First-principles data

Formula	Symmetry	System	Functional	Result
tetragonal InSn₂Au	I4/mmm, #139	in the AuAg₂In lattice	DFT-r2SCAN	ρ × λ parallel to the c axis 6.257 10⁻¹⁶ Ω m²
cubic ordered Sn₀.₅Ge₂.₅N₄	F4̄3m, #216	+1.6% biaxial strain parallel to (001)	DFT-HSE06	calculated band-gap energy 2.82 eV